crystal  system  theory  remark  result
bare (100)-oriented silicon surface with asymmetric dimers in a primitive (2×2) pattern  surface Si atom (bonded to 3 Si, and to C of the adsorbate; 0.3 Å below the adsorbate-free surface's top heavy atom) beside intact adsorbed Pt(MeCp)Me3, adsorbed at an areal density of 0.85/nm²  r2SCAN ΔSCF on r2SCAN+rVV10 geometries  its lab check passed, but had no case like this; partly dissociated, with a bond stretched by over 18%; at best metastable, as a reacted form is lower  Si 2p3/2 BE (vs. E_vac of the adsorbate-free surface, one-point calibration to experiment) 104.44 eV; ΔBE(Si 2p3/2) vs. the substrate peak 0.19 eV; initial-state contribution to the Si 2p3/2 core-level shift relative to the substrate peak 0.08 eV; Si 2p3/2 core-level shift from the substrate line (final-state part only) 0.11 eV
clean β-Si₃N₄(101̄0) slab  surface Si atom (bonded to 3 N; 0.2 Å below the adsorbate-free surface's top heavy atom; Si-N 1.64 to 1.67 Å) beside reacted SiCl4 (split into Cl2Si (on N) and 2 × Cl (on Si)), adsorbed at an areal density of 0.76/nm²  HSE06 ΔSCF on r2SCAN+rVV10 geometries  its lab check passed, but had no case like this; other products may be lower  Si 2p3/2 BE (vs. E_vac of the adsorbate-free surface, one-point calibration to experiment) 108.65 eV; ΔBE(Si 2p3/2) vs. the substrate peak 1.21 eV
hydroxylated monoclinic HfO2(-111), with 2.3 terminal OH, 2.3 bridging OH and 2.3 H2O per nm²  Si atom (in SiH3; bonded to 3 H, and to O of the surface) of the adsorbed product of the step O-H* + SiH3(NiPr2) → O-SiH3* + HNiPr2, coverage 0.76 per nm²  PBEsol ΔSCF on r2SCAN+rVV10 geometries  its lab check passed, but had no case like this; the product may have lower forms  Si 2p3/2 BE (vs. E_vac of the adsorbate-free surface, one-point calibration to experiment) 105.99 eV
Si₀.₅Ge₀.₅(100)-p(2×2) (clean, asymmetric-dimer model)  Si atom (bonded to 3 H and N; one of 3 alike) of intact adsorbed trisilylamine, adsorbed at an areal density of 0.82/nm²  r2SCAN ΔSCF on r2SCAN+rVV10 geometries  its lab check passed, but had no case like this; one random arrangement of the alloy; at best metastable, as a reacted form is lower  Si 2p3/2 BE (vs. E_vac of the adsorbate-free surface, one-point calibration to experiment) 106.65 eV; ΔBE(Si 2p3/2) vs. the substrate peak 2.44 eV; initial-state contribution to the Si 2p3/2 core-level shift relative to the substrate peak 1.01 eV; Si 2p3/2 core-level shift from the substrate line (final-state part only) 1.43 eV